| crystal | space group | theory | remark | result |
|---|---|---|---|---|
| HfCo₄Ir | F-43m | r2SCAN | - | magnetic moment 1.2 μB/atom |
| Pd7Cu4Ag | C2/m | r2SCAN | - | permittivity at 633 nm (ε1) -10; permittivity at 633 nm (ε2) 18 |
| Ti₂MnPt | Fm-3m | r2SCAN | - | permittivity at 633 nm (ε1) -5.3; permittivity at 633 nm (ε2) 17 |
| Bi₃InSe₆ | P2₁/m | r2SCAN+rVV10 | - | mean Bader charge (Bi) 1.11 e; mean Bader charge (In) 1.22 e; mean Bader charge (Se) -0.76 e |
| Zr₃C₂O | C2/m | r2SCAN | metallic, and in good metals electrons carry most of the heat | electronic thermal conductivity by Wiedemann Franz at 300 K 42 W/(m K); bulk over shear modulus 1.45; longitudinal sound speed 7.89 km/s; transverse sound speed 4.73 km/s; mean sound speed 5.24 km/s; Debye temperature 667 K; minimum lattice thermal conductivity 1.8 W/(m K) |
| Pt₈Cu₂Ga | C2/m | r2SCAN | - | mean interband ε2 from 800 to 2500 nm 67 |
| C₈H₆N₃NaO₂ | C2/c | r2SCAN+rVV10 | - | field gradient Vzz (Na) -1.24 ×10²¹ V/m²; field gradient's asymmetry (Na) 0.46; quadrupole coupling size (Na) 3.11 MHz; highest NQR line (Na) 1.61 MHz |
| NiAu₈ | I4/mmm | r2SCAN | - | hydrostatic bulk modulus 155 GPa |
| NiCuSi | P2₁/m | r2SCAN | - | states at the Fermi level 0.37 per eV per atom |
| mu-Nb₆Co₇ | R-3m | r2SCAN | - | largest spin moment within a sphere 1.90 μB |
| C₄H₁₄CdCl₂N₂O₅S | P2₁ | r2SCAN+rVV10 | - | distance to the next valence band 0.02 eV |
| MnPtF₆ | R-3 | r2SCAN+U | - | distance to the next valence band of its spin 0.00 eV |
| VCr₂Ru | F-43m | r2SCAN | - | shear modulus 100 GPa; Young's modulus 250 GPa; Poisson ratio 0.25; density 8.02 g/cm³; hydrostatic bulk modulus 164 GPa; universal anisotropy index 0.06 |
| CaPdPt₂Si₂ | P-3m1 | r2SCAN | - | colour CIELAB (L*) 83; colour CIELAB (a*) -1; colour CIELAB (b*) 9; colour CIELAB (C*) 9 |
| C₁₃H₁₅NOS₂ | P2₁ | r2SCAN+rVV10 | - | computed least direct gap 2.99 eV |
| Au₃Ge₂ | P-1 | r2SCAN | - | states at the Fermi level per eV per atom of its element (Au 5d) 0.092; states at the Fermi level per eV per atom of its element (Ge 4s) 0.073; states at the Fermi level per eV per atom of its element (Ge 4p) 0.38 |
| BaIn₂Se₄ | Cccm | r2SCAN+rVV10 | - | quadrupole coupling size (In) 115 MHz; highest NQR line (In) 18.8 MHz |
| Sr₄PdIn | C2/c | r2SCAN | - | field gradient Vzz (Pd) -5.11 ×10²¹ V/m²; field gradient's asymmetry (Pd) 0.73; quadrupole coupling size (Pd) 81.5 MHz; highest NQR line (Pd) 22.6 MHz; field gradient Vzz (In) 11.0 ×10²¹ V/m²; field gradient's asymmetry (In) 0.35 |
| Ca₄InGa₂ | R-3m | r2SCAN | - | nearest neighbours (Ca–Ga) 3.15 Å; nearest neighbours (Ca–In) 3.23 Å |
| Sr₄Au₃Ge | Pmm2 | r2SCAN | - | interband ε2 (3 eV) 7.5; interband ε2 (5 eV) 4.9 |
| Ba₂LaSbO₆ | C2/m | r2SCAN+SOC | - | valence spin splitting 0.00 meV; valence spin splitting coefficient α 0.00 eV Å; conduction spin splitting 0.00 meV; conduction spin splitting coefficient α 0.00 eV Å |
| CsGdMnSe₃ | Cmcm | r2SCAN+rVV10 | - | field gradient Vzz (Cs) 5.31 ×10²¹ V/m²; field gradient's asymmetry (Cs) 0.33; quadrupole coupling size (Cs) 0.441 MHz; highest NQR line (Cs) 0.093 MHz; field gradient Vzz (Gd) 6.45 ×10²¹ V/m²; field gradient's asymmetry (Gd) 0.45 |
| La3Pt3Bi4 | I-43d | r2SCAN+rVV10 | - | states at the Fermi level per eV per atom of its element (La 5d) 0.75; states at the Fermi level per eV per atom of its element (La 4f) 0.11; states at the Fermi level per eV per atom of its element (Pt 5d) 0.43; states at the Fermi level per eV per atom of its element (Bi 6s) 0.020; states at the Fermi level per eV per atom of its element (Bi 6p) 0.79 |
| Li₅La₅Si₄N₁₂ | P-4b2 | HSE06 | - | computed least direct gap 3.58 eV; computed band gap with spin-orbit coupling 3.54 eV |